{"compound": "Ti4MoWC4", "space_group": "Pm, No. 6", "method": "r2SCAN", "mean distance from W to its 3 nearest neighbours [Å]": 2.102, "mean distance from Mo to its 3 nearest neighbours [Å]": 2.111}